r2SCAN run on S at the Σ5 (210)[001] symmetric tilt grain boundary in bcc Mo, most stable interstitial site, one solute atom per 0.89 nm² (remark: this method missed its lab check) finished: segregation energy relative to a substitutional site in bulk Mo (negative = favorable segregation) = -2.02 eV